| Compound | Symmetry | Case | Method | Remark | Result |
|---|---|---|---|---|---|
| the reaction H2O* → OH* + H* on Ir(111) precovered with 7.8 Cl per nm² | - | 1.03 nm² cell | optB88-vdW//rev-vdW-DF2 | not checked against measurements; the layer rearranges into a higher form than its reference, and a lower one may exist; the search may have missed a lower arrangement of the layer | reaction energy (each species adsorbed separately) 1.12 eV |
| monoclinic (P21/c) ZrO2 with Sn on 6.25% of the cation sites | - | clamped to the polar phase's (001) plane at 0% biaxial strain, in its own lowest orientation, one quasi-random Zr30Sn2O64 cell | r2SCAN+rVV10 | not checked against measurements | shortest edge of the pseudocubic cell 5.057 Å; middle edge of the pseudocubic cell 5.272 Å; longest edge of the pseudocubic cell 5.275 Å |
| CHCHCCHCHCHCCH/Rh(100) | - | - | rev-vdW-DF2 | this method missed its lab check | formation energy (against CH4(g) and H2(g)) 6.04 eV |
| amorphous indium-gallium oxide (1:1 In:Ga) | - | O atom (neighbours Ga at 1.82 Å (which has 4 O), Ga at 1.84 Å (4 O), In at 2.24 Å (6 O); 1.98 Å from the defect) at an O vacancy (charge +2; the missing O was bonded to 1 In and 2 Ga; nearest metals Ga at 2.2 Å, Ga at 2.3 Å, In at 2.5 Å, Ga at 2.8 Å and Ga at 3.6 Å) | LAK with a full core hole on r2SCAN geometries | such values missed their lab check; a learned potential made the glass | shift of the onset of the O K-edge absorption (relative to the same atom without the defect) -0.04 eV; shift of the centroid of the O K-edge absorption (relative to the same atom without the defect) -0.33 eV |
| Mg3CdTe4 | P-43m | C on Cd's site, an ordered alloy | HSE06 hybrid DFT | spin-orbit coupling matters here, and is left out; the host's gap may be too narrow | transition level above valence band (-1/-2) 2.41 eV; transition level below conduction band (-1/-2) 0.34 eV |
| Si–Si bond cleavage in the silicon cluster model SiH3-SiH3 by HF2⁻ in aqueous solution | - | 2 further explicit waters, etchant at 1 mol/L, an alternative to the lowest path found, associative path | ωB97M-V/SMD//B3LYP-D4 | this method missed its lab check | Gibbs energy barrier at 25 °C (largest rise from the reactants or any minimum reached first) 93.6 kJ/mol |
| one N2 molecule on free-standing graphene with a six-atom hole (one ring) | - | at the transition state for passing through | r2SCAN+rVV10 | a lower path may be missing; the gas bonds to the opening on its way, and may stay there; the molecule can also react with the sheet; within the noise | harmonic wavenumber of the guest with the sheet held still (4th highest mode) 98 cm-1; harmonic wavenumber of the guest with the sheet held still (5th highest mode) 86 cm-1 |
| amorphous gallium-zinc oxide (1:1 Ga:Zn) | - | Ga atom (bonded to 4 O; 3.25 Å from the defect) at an O vacancy (charge 0; the missing O was bonded to 1 Ga and 3 Zn; nearest metals Zn at 1.6 Å, Ga at 1.6 Å, Zn at 1.8 Å, Ga at 3.0 Å and Zn at 3.0 Å) | HSE06 on r2SCAN geometries | such values missed their lab check; a learned potential made the glass | quadrupole coupling C_Q of ⁷¹Ga 11.6 MHz |
| arsenic on the gallium site near the interface of Al2O3 on cation-terminated In0.5Ga0.5As(001) | - | 0.6 Å into the In0.5Ga0.5As from interface 1, the upper cation-terminated (001) face of In0.5Ga0.5As against Al2O3 | r2SCAN meta-GGA | one site in one model; the same calculation in HSE06 missed its lab check | transition level above valence band of In0.5Ga0.5As (+2/0) 0.10 eV |
| α-Al2O3 (0001) (hydroxylated, bridging OH: 15.3 nm⁻²) | - | C atom (in C4H10O2Sb; bonded to 3 H and C; one of 2 alike) of the adsorbed product of the step O-H* + Sb(OEt)3 → O-Sb(OEt)2* + EtOH, coverage 0.73 per nm² | PBEsol ΔSCF on r2SCAN+rVV10 geometries | its lab check passed, but had no case like this; the product may have lower forms; less sure, as electrons probably drifted into a level that the hole pulls down | core-level C 1s binding energy (from the vacuum level of the adsorbate-free surface, calibrated to one measured line) 289.31 eV |
| the product complex of the gas-phase ligand exchange RuCl2(CO)3 + Zn(C2H5)2 → Ru(C2H5)Cl(CO)3 + Zn(C2H5)Cl | - | singlet | ωB97X-D3(BJ) | - | Ru-Cl distance (bond that the reaction breaks) 2.46 Å; Ru-Cl Mayer bond order (bond that the reaction breaks) 0.55; Zn-C distance (bond that the reaction breaks) 2.85 Å; Zn-C Mayer bond order (bond that the reaction breaks) 0.06; Ru-C distance (bond that the reaction forms) 2.14 Å; Ru-C Mayer bond order (bond that the reaction forms) 0.86 |
| amorphous gallium-zinc oxide (5:1 Ga:Zn) | - | O atom (of those within 4 Å) whose 1s level changes most at an O vacancy (charge 0) | r2SCAN with a full core hole | such values missed their lab check; a learned potential made the glass; some sites include a lasting rearrangement of the glass | shift of the onset of the O K-edge absorption (relative to the same atom without the defect, highest of 32 sites) 0.26 eV; scatter (1σ) of the shift of the onset of the O K-edge absorption (over 32 sites) 0.38 eV; shift of the onset of the O K-edge absorption (relative to the same atom without the defect, mean over the 3 sites where it's bonded to 2 Ga) -1.13 eV; shift of the onset of the O K-edge absorption (relative to the same atom without the defect, mean over the 14 sites where it's bonded to 2 Ga and 1 Zn) -0.37 eV; shift of the onset of the O K-edge absorption (relative to the same atom without the defect, mean over the 7 sites where it's bonded to 3 Ga) -0.30 eV; shift of the onset of the O K-edge absorption (relative to the same atom without the defect, mean over the 3 sites where it's bonded to 3 Ga and 1 Zn) -0.20 eV |
| hafnium zirconium oxide (HfZrO4) | P21, monoclinic | Pt replacing Zr (PtZr), an ordered alloy | r2SCAN with HSE06 band edges | a further charge may be stable | lowest stable charge -4 e |
| substitutional C on the Si site near the interface of SiO2 on the polar faces of 4H-SiC, model 3 | - | 1.6 Å into the 4H-SiC from interface 2, the C face, (000-1), of 4H-SiC against SiO2, at a site bonded to 4 C | HSE06 hybrid DFT | one site in one model; a metastable level; includes a wider rearrangement of the stack; this method missed its lab check | transition level above valence band of 4H-SiC (-1/-2) 2.91 eV; transition level below conduction band of 4H-SiC (-1/-2) 0.23 eV; transition level above valence band of amorphous SiO2 (-1/-2) 5.56 eV; transition level below conduction band of amorphous SiO2 (-1/-2) 1.91 eV |
| intermediate of the gas-phase ligand exchange TaCp(CO)4 + AlCl3 → TaCl(CO)4 + AlCpCl2 | - | singlet, with both the old and the new bonds | ωB97X-D3(BJ) | - | Al-C distance (bond that the reaction forms) 1.99 Å; Al-C Mayer bond order (bond that the reaction forms) 1.09 |
| an extra He atom in amorphous Ti42Si8N50 | - | mean over cells, most stable site half filled in equilibrium with ideal He gas | RPBE on rescaled r2SCAN geometries | not checked against measurements; a cell of the glass isn't fully settled; a most stable site has a host atom moved to another place, and a lower one may have been missed; a learned potential made the glass | log10 of the gas pressure in bar (25 °C) 15.6; log10 of the gas pressure in bar (100 °C) 13.6; log10 of the gas pressure in bar (400 °C) 9.9 |
| reaction WOCl4(g) + 3 SiH(CH3)3(g) → W(s) + 5/2 SiCl(CH3)3(g) + 1/2 SiCl3CH3(g) + CO(g) + 3 H2(g) | - | - | r2SCAN+rVV10//rev-vdW-DF2 | this method missed its lab check, putting depositions too far uphill | electronic reaction energy -0.02 eV; reaction free energy with each gas at 1 bar (200 °C) -2.07 eV; reaction free energy with each gas at 1 bar (300 °C) -2.42 eV; reaction free energy with each gas at 1 bar (400 °C) -2.78 eV |
| Langmuir–Hinshelwood step Ni(tmeda)Cl2* + Si* → Ni(tmeda)Cl* + SiCl* on Ni(111) | - | tmeda: tetramethylethylenediamine | RPBE//rev-vdW-DF2 | the path may rise further; only an estimate, as no saddle converged | activation barrier from the separately adsorbed reactants 0.05 eV |
| HfSiO4 | I41/amd, tetragonal | vacancy–H defect pair (V_{O}–H_{i}), charge -3, atom: O with 1 Si at 1.58 Å and 1 Hf at 1.99 Å, 4.3 Å from the defect | r2SCAN ΔSCF | such values missed their lab check | core-level O 1s binding-energy shift (relative to the perfect crystal) -1.58 eV; initial-state part of the O 1s shift (relative to the perfect crystal) -1.62 eV; final-state (screening) part of the O 1s shift (relative to the perfect crystal) 0.04 eV |
| Br-terminated Si(100)-(2×1) (one Br per dimer atom) | - | Cl atom (in Cl2MoO2; bonded to Mo; one of 2 alike) of reacted MoO2Cl2 (turned into BrCl2MoO2 (with Br from the slab, on Si)), coverage 0.85 per nm² | HSE06 ΔSCF on r2SCAN+rVV10 geometries | not checked against measurements; other products may be lower; less sure, as electrons probably drifted into a level that the hole pulls down | core-level Cl 2p3/2 binding-energy shift (relative to Cl bonded to Mo in gaseous MoO2Cl2) -2.95 eV |
| indium aluminum phosphide (InAlP2) | P-4m2, tetragonal | Pb replacing In (PbIn) | r2SCAN meta-GGA | - | unpaired electrons (charge +1) 0.0; unpaired electrons (charge 0) 1; unpaired electrons (charge -1) 0.0; local moment on the Pb atom (charge 0, in its PAW sphere) 0.11 μB |
| a shorted capacitor of wurtzite AlN (0001) between Pt(111) electrodes | - | 8 cation planes thick, fcc Pt strained to fit the film, abrupt single-domain model, with 1/3 H added for each outermost cation at its top interface, polarized away from the top interface | TASK on r2SCAN+rVV10 geometries | not checked against measurements; an electrode reconstructed | out-of-plane electric field in the film (negative if it opposes the polarization) 0.9 MV/cm |
| clean (111) surface of palladium | - | surface Pd atom (bonded to H and 9 Pd, and to Si of the adsorbate; 0.1 Å above the adsorbate-free surface's top heavy atom; one of 6 alike) beside reacted trisilylamine (split into H6NSi3 (on Pd) and 3 × H (on Pd)), coverage 0.95 per nm² | r2SCAN ΔSCF on r2SCAN+rVV10 geometries | its lab check passed, but had no case like this; other products may be lower | core-level Pd 3d5/2 binding energy (from the Fermi level, calibrated to one measured line) 336.01 eV; core-level Pd 3d5/2 binding-energy shift (relative to the substrate's own line) 0.92 eV; initial-state part of the Pd 3d5/2 shift (relative to the substrate's own line) 0.29 eV; final-state (screening) part of the Pd 3d5/2 shift (relative to the substrate's own line) 0.63 eV |
| bixbyite In2O3 | - | Os replacing In (OsIn), charge +1, spin 1, on the In site with 6 O at a mean 2.18 Å, about Ci symmetry, nucleus: In with 6 O at 2.12 to 2.22 Å, 3.83 Å from the atom with the most spin, mean of 4 alike | DD-PBE0 on HSE06 geometries | - | quadrupole coupling eQVzz/h of ¹¹⁵In -123 MHz; net spin on the atom (in its Voronoi cell) 0.001 electrons |
| the second transition state in the aqueous cleavage of the Si-O bond of Si(OH)F2-OSiH3 (a cluster model of SiO2) by acid hydrolysis with H3O⁺ | - | no further explicit waters, etchant at 1 mol/L, associative path; at this point: Si-O breaks and H transfer | ωB97M-V/SMD//B3LYP-D4 | - | Si-O Wiberg bond order (bond to the leaving group) 0.11; intrinsic atomic orbital charge on the central Si 2.11 e; intrinsic atomic orbital charge on the leaving O -0.88 e |
| wurtzite GaN | P63mc | Cd on Ga's site next to Mn on Ga's site, charge -1, spin 2, about Cs symmetry, nucleus: N with 1 Mn at 1.87 Å, 2 Ga at 1.90 Å and 1 Cd at 2.22 Å, 1.87 Å from the atom with the most spin | DD-PBE0 on HSE06 geometries | the sign means little, as η is near 1 | quadrupole coupling eQVzz/h of ¹⁴N 1.21 MHz |
| amorphous In-Ga-Zn oxide (In:Ga:Zn = 10:1:1) | - | O atom (of those within 4 Å) whose 1s level changes most at an O vacancy (charge +2) | r2SCAN with a full core hole | such values missed their lab check; a learned potential made the glass; some sites aren't minima in HSE06; some sites include a lasting rearrangement of the glass | shift of the centroid of the O K-edge absorption (relative to the same atom without the defect, mean over the 8 sites where it's bonded to 3 In and 1 Zn) -0.34 eV; shift of the centroid of the O K-edge absorption (relative to the same atom without the defect, mean over the 10 sites where it's bonded to 4 In) -0.06 eV |
| V2N | P-31m | Ag migration by the vacancy mechanism, on V's site, paired with a vacancy of V | RPBE on r2SCAN geometries | not checked against measurements | solute-vacancy binding energy (positive if they attract) 0.53 eV |
| a-SiO2 between two TiN(001) contacts (1.7 extra O/nm²) | - | Si atom (bonded to 2 O at 1.63 to 1.71 Å, 1 N at 1.76 Å and 1 Si at 2.56 Å; 1.4 Å from the defect's centre; 2.0 Å into the amorphous SiO2 from the electrode's outer plane) at an O vacancy (2.0 Å into the amorphous SiO2 from the electrode's outer plane) in a stack | r2SCAN ΔSCF | atoms' shifts narrowly missed their lab check; one small model of the interface; the shift's zero is unsure by a few tenths of an eV; the frozen core made Si's shifts 12% too large in test molecules | core-level Si 2p binding-energy shift (relative to the mean line 3 to 5.5 Å from the metal in the amorphous SiO2 without the defect) -1.33 eV |
| CH3CH(CH3)NCHCHNC(CH2)CH3/NiSi(010) (Ni/Si-terminated, axis convention b < a < c) | - | - | optB88-vdW//rev-vdW-DF2 | the same calculation in rev-vdW-DF2 missed its lab check on binding energies | harmonic free energy of adsorption at 10 Pa (200 °C) -2.44 eV; harmonic free energy of adsorption at 10 Pa (300 °C) -2.09 eV; harmonic free energy of adsorption at 10 Pa (400 °C) -1.75 eV |
| amorphous SiC:H with a hydrogen content of 42 at.% (simulation cell Si40C44H60) | - | reaction Si-C + H2S → Si-SH + H-C of one molecule with one Si-C bond, at one 1.9 Å bond picked for a low transition state, with the attacked Si bonded to 4 C, and the leaving C to 4 Si at angles of 84°, 104° and 136° to the bond, before the molecule comes | r2SCAN+rVV10 | the glass is a bond-switching model | Bader charge of the attacked Si 2.78 e; Bader charge of the leaving C -2.71 e |
| polar orthorhombic (Pca21) Hf0.5Zr0.5O2 with Y on 3.12% of the cation sites and F on 1.56% of the anion sites | - | stress-free, one quasi-random Zr16Hf15YO63F cell, uniform polarization reversal through the tetragonal structure | r2SCAN+rVV10 | - | volume per cation site (at the transition state) 33.74 Å³; calculated band gap (at the transition state) 4.82 eV |